DFT results

formula  system  theory  remark  mean bond-vector displacement upon doping in cation plane 7, counted from the positive polarization face [Å]
a free-standing (0001) film of 7 cation layers cut from wurtzite (P63mc) AlN  2×2 cell, with 3 × (OH⁻ added on the positive face and H⁺ added on the negative face), doped with 1 In for Al per 33 Å² cell, dopants in the middle layers  r²SCAN+rVV10  not checked against measurements  0.00